Q: What does SevenNet-0 (machine-learned potential) give for a neutral magnesium vacancy defect (Vac<sub>Mg</sub>) in tetragonal MgZn<sub>2</sub>O<sub>3</sub> in I-4m2, No. 119 (30-atom supercell, referenced to the pure elements)?
A: The defect formation enthalpy ΔH<sub>f</sub> is 7.9 eV.

Task: estimate the r2SCAN result for a (110) film of Ti3WIr2 (about 9 Å thick ({110} on the underlying cubic axes), with Co for the outermost Ir).
Answer: N(E) within ~0.2 eV of E<sub>F</sub> 0.918 states/eV per atom

Task: estimate the r2SCAN+rVV10 result for cubic VMnRuCo in F-43m, No. 216.
Answer: N(E) within ~0.2 eV of E<sub>F</sub> 0.323 states/eV per atom, mean magnitude of the group velocity on the Fermi surface 2.892 10⁵ m/s, spin polarization near the Fermi level 39.69 % and maximum spin magnetic moment on a single atom 3.568 Bohr magnetons

Task: estimate the HSE06 result for zirconium on the aluminum site (Zr<sub>Al</sub>) in chalcopyrite AgAlSe<sub>2</sub> in I-42d, No. 122 (1 in every 10 substituted).
Answer: a-axis length 6.006 angstrom, unit cell dimension c 11.17 angstrom, doped-site bond distance d<sub>avg</sub>, averaged over the 4 nearest neighbours 2.600 angstrom and ΔV/V (per-atom volumes) 1.573 %

Q: What does PBEsol give for the (010) surface of Tl4InI5 in Immm (13.7 Å film)?
A: The E<sub>vac</sub> − E<sub>CBM</sub> is 3.0 eV.

Q: What does HSE06 give for a (10-10)-oriented trigonal Ti<sub>3</sub>TaSn<sub>2</sub> surface in P-3m1, No. 164 (slab thickness = 16.1 Å) (remark: doubtful: it includes the strain energy of another functional's geometry)?
A: The γ<sub>surf</sub> is 1.8 J m-2.

Task: estimate the r2SCAN result for cadmium on the silver site (Cd<sub>Ag</sub>) in tetragonal La<sub>2</sub>RuAgC in P4/mmm, No. 123 (1 in every 6 substituted).
Answer: N(E) within ~0.4 eV of E<sub>F</sub> 0.493 states/eV per atom

Task: estimate the HSE06 result for a (001)-oriented monoclinic Ni<sub>3</sub>Si<sub>4</sub> surface in C2/m, No. 12 (slab thickness = 13.5 Å).
Answer: E<sub>vac</sub> − E<sub>F</sub> 4.5 eV

Q: What does HSE06 give for a (010)-oriented orthorhombic BaSrCdPBi surface in Cmc2<sub>1</sub>, No. 36 (slab thickness = 17.0 Å)?
A: The average nearest-neighbor distance is 2.890 angstrom, the film thickness (nucleus to nucleus) is 15.86 angstrom and the shortest nearest-neighbor distance is 2.664 angstrom.

Q: What does HISS give for the (001) surface of Tl2HgSiTe4 in I-42m (14.0 Å film)?
A: The calculated E<sub>gap</sub> is 0.0 eV.

Q: What does PBEsol give for the (11-20) surface of Ta3WC3 in R3m (4.6 Å film)?
A: The E<sub>vac</sub> − E<sub>F</sub> is 4.1 eV.

Q: What does OFR2 give for a neutral tellurium antisite on the tin site (Te<sub>Sn</sub>) (next to 6 Te) in trigonal HfSnS<sub>2</sub>Te<sub>2</sub> in P3m1, No. 156 (36-atom simulation cell)?
A: The N(E) within ~0.4 eV of E<sub>F</sub> is 0.302 states/eV per atom.

Task: estimate the rVV10 result for ZrSn2Se6 in P-31m (remark: doubtful: it relaxed to a cell whose proportions differ from the given one's by over 8%).
Answer: ΔE<sub>f</sub> -0.6 eV atom⁻¹

Q: What does PBEsol give for a neutral hafnium vacancy defect (Vac<sub>Hf</sub>) in orthorhombic ScHfZr<sub>6</sub> in Amm2, No. 38 (32-atom simulation cell)?
A: The N(E) within ~0.4 eV of E<sub>F</sub> is 1.115 states/eV per atom.

Q: What does r2SCAN give for a neutral La-on-Pt antisite in La3Pt2Si4 in C2/m (27-atom cell)?
A: The mean radial displacement of the defect's first coordination shell (positive outward) is 0.123 angstrom and the maximum displacement of a host atom from its unrelaxed position is 0.358 angstrom.

Task: estimate the HISS result for a (110)-oriented chalcopyrite CdSiSb<sub>2</sub> surface (slab thickness = 6.7 Å).
Answer: E<sub>vac</sub> − E<sub>CBM</sub> 4.7 eV

Q: What does PBEsol give for a (11-20)-oriented rhombohedral B<sub>2</sub>PSb surface in R3m, No. 160 (slab thickness = 8.6 Å)?
A: The calculated minimum direct band gap is 0.389 eV.

Q: What does HISS give for trigonal Ti<sub>3</sub>Mo<sub>2</sub>Si<sub>3</sub>C<sub>8</sub> in P3m1, No. 156?
A: The N(E) within ~0.4 eV of E<sub>F</sub> is 0.223 states/eV per atom.

Q: What does vdW-DF-C09 give for triclinic Sb<sub>12</sub>Se<sub>2</sub>Te<sub>21</sub> in P1, No. 1 (long dopant–dopant distance)?
A: The calculated energy gap between occupied and unoccupied states is 0.000 eV.

Task: estimate the PBEsol result for a (100) thin film of NbPd<sub>8</sub> (thickness ≈ 8 Å, indexed as {110} in the underlying cubic cell, Ni substituted for the outermost Pd).
Answer: N(E) within ~0.2 eV of E<sub>F</sub> 1.373 states/eV per atom, spin polarization near the Fermi level -49.07 % and maximum spin magnetic moment on a single atom 0.797 Bohr magnetons

Task: estimate the PBEsol result for monoclinic Rb<sub>3</sub>LiAg<sub>2</sub>BiSb in Pm, No. 6.
Answer: average volume per atom 34 Å^3/atom

Task: estimate the r2SCAN-L result for monoclinic Be<sub>2</sub>HgZnS<sub>4</sub> in Cm, No. 8.
Answer: orientationally averaged effective hole mass (harmonic average) 0.556 mₑ

Q: What does vdW-DF-C09 give for a neutral Br-on-N antisite in Li5NBr2 in Immm (40-atom cell, from the pure elements) (remark: doubtful: it includes the strain energy of another functional's geometry)?
A: The defect formation enthalpy ΔH<sub>f</sub> is 2.5 eV.

Task: estimate the TASK result for tetragonal Ni<sub>7</sub>As<sub>2</sub>Te in I4/mmm, No. 139.
Answer: N(E) within ~0.4 eV of E<sub>F</sub> 0.668 states/eV per atom

Q: What does rMS-RPBEl give for mercury on the indium site (Hg<sub>In</sub>) (site 2 of 2) in tetragonal Mg<sub>12</sub>PtIn<sub>3</sub> in P4/mmm, No. 123 (1 in every 6 substituted)?
A: The N(E) within ~0.4 eV of E<sub>F</sub> is 0.405 states/eV per atom.

Q: What does SCAN+rVV10 give for triclinic ReWCr<sub>10</sub> in P-1, No. 2 (remark: doubtful: it includes the strain energy of another functional's geometry)?
A: The enthalpy of mixing ΔH<sub>mix</sub> from the C2/m end members WCr<sub>5</sub> and ReCr<sub>5</sub> is -1.764 meV per atom.

Q: What does mBEEF give for a neutral zinc antisite on the hafnium site (Zn<sub>Hf</sub>) in hexagonal YHf<sub>2</sub>Zn<sub>6</sub> in P6/mmm, No. 191 (27-atom supercell, referenced to the pure elements) (remark: doubtful: it includes the strain energy of another functional's geometry)?
A: The defect formation enthalpy ΔH<sub>f</sub> is 1.5 eV.

Task: estimate the r2SCAN+D3(BJ) result for a neutral platinum antisite on the germanium site (Pt<sub>Ge</sub>) in monoclinic Pt<sub>5</sub>PdGe<sub>2</sub>Si in Cm, No. 8 (27-atom simulation cell).
Answer: N(E) within ~0.4 eV of E<sub>F</sub> 0.382 states/eV per atom

Q: What does PBEsol give for V substituting for Al in rhombohedral BiAlO3 in R3c (7.14% V)?
A: The total magnetization of the cell is 2 Bohr magnetons and the maximum spin magnetic moment on a single atom is 1.492 Bohr magnetons.

Task: estimate the MACE-MPA-0 (machine-learned potential) result for triclinic Ag<sub>2</sub>CuAsO<sub>4</sub> in P1, No. 1.
Answer: bulk modulus 58 GPa

Q: What does SevenNet-l3i5 (machine-learned potential) give for indium on the tin site (In<sub>Sn</sub>) in trigonal SnGe<sub>5</sub>Se<sub>5</sub>Te in P3m1, No. 156 (1 in every 4 substituted)?
A: The energy of substitution is 0.0 eV.

Q: What does LDA give for antimony on the silicon site (Sb<sub>Si</sub>) (next to 3 Co and 1 Ni) in rhombohedral Hf<sub>2</sub>CoNiSi<sub>2</sub> in R3m, No. 160 (1 in every 8 substituted)?
A: The N(E) within ~0.4 eV of E<sub>F</sub> is 0.978 states/eV per atom, the total magnetization of the cell is 0.006 Bohr magnetons and the maximum spin magnetic moment on a single atom is 0.001 Bohr magnetons.